DFT results

Q: What does DFT-r2SCAN give for CuCo2Ge3 (space group Pnma)?
A: The magnetization M is 0.00 μB per atom.

Task: estimate the r2SCAN+U result for MoHfO4 (space group P2/c).
Answer: magnetization M 0.00 μB per atom

Task: estimate the DFT-r2SCAN result for Sc2Mg3Co3 (space group P-3m1) (remark: the magnetic order is undecided).
Answer: magnetization M 0.40 μB per atom

Task: estimate the DFT-r2SCAN result for VCaC (space group P-1).
Answer: magnetization M 0.00 μB per atom

Task: estimate the DFT-r2SCAN result for NiYAs (space group P63/mmc).
Answer: magnetization M 0.00 μB per atom

Q: What does r2SCAN+U+rVV10 give for PbTiO2 (space group I-4m2) (remark: the magnetic order is undecided)?
A: The magnetization M is 0.09 μB per atom.

Q: What does r2SCAN+rVV10 give for AlTlSe2 (space group C2/c)?
A: The magnetization M is 0.00 μB per atom.

Task: estimate the DFT-r2SCAN result for CoFe7B16 (space group Pm) (remark: the magnetic order is undecided).
Answer: magnetization M 0.04 μB per atom

Task: estimate the r2SCAN+rVV10 result for ZnAg2Sb (space group Pnma).
Answer: magnetization M 0.00 μB per atom

Task: estimate the r2SCAN+U+rVV10 result for Mn2Sr4NCl9 (space group P-421m).
Answer: magnetization M 0.00 μB per atom

Task: estimate the DFT-r2SCAN result for NbYTlO2 (space group P-1).
Answer: magnetization M 0.00 μB per atom

Q: What does r2SCAN+U give for brownmillerite Fe2Sr2O5 (space group Pbcm)?
A: The magnetization M is 0.00 μB per atom.